Simulation summary

LDA gives the (112̄0) face of B₃Ir in P6̄m2 (8.7 Å slab) (remark: doubtful: it includes the strain energy of another functional's geometry) a surface energy of 2.4 J/m2.